DFT results

slab model of the orthorhombic Pca21 HfO2 (010) surface (free-standing, 6 cation layers), polar axis c, with 3 H2O taken up on each face per 26 Å² cell | HSE06 on r²SCAN+rVV10 geometries (remark: not checked against measurements; some molecules are loosely bound and turn easily; sensitive to the arrangement of H; the k-mesh can miss a band edge) | depth of the bulk conduction band minimum below the higher of the two surface vacuum levels: 1.08 eV | Eea relative to the bulk conduction-band edge (face with the lower vacuum energy): 1.04 eV
freestanding (-101)-oriented monoclinic ZrO2 (P21/c) thin film with a thickness of 8 cation layers, with 2 H2O taken up on each face per 35 Å² cell | one-shot HSE06 on r²SCAN+rVV10 orbitals and geometries (remark: not checked against measurements; sensitive to the arrangement of H; the k-mesh can miss a band edge) | bulk-referenced electron affinity (average of the two surfaces): 2.00 eV
slab model of the tetragonal Hf0.5Zr0.5O2 (001) surface (P42/nmc, free-standing, 6 cation layers), indexed on a 3.6 × 3.6 × 5.2 Å cell, Hf and Zr in alternate planes, with 2 NH3 taken up on each face per 26 Å² cell | r²SCAN+rVV10 (remark: not checked against measurements; it may have no barrier to the lower form; sensitive to the arrangement of H; only metastable; the k-mesh can miss a band edge) | bulk-referenced electron affinity (average of the two surfaces): -0.12 eV
a free-standing (101) film of 3 cation layers cut from rutile (P42/mnm) TiO2, bare | one-shot HSE06 on r²SCAN+rVV10 orbitals and geometries (remark: not checked against measurements; one-shot gaps come out too wide in this compound; the k-mesh can miss a band edge) | bulk-referenced electron affinity (average of the two surfaces): 3.76 eV